Simulation summary

## Ga$_{2}$Te$_{5}$ (I4/m)
HSEsol results
magnetic moment: 0.00 μB/atom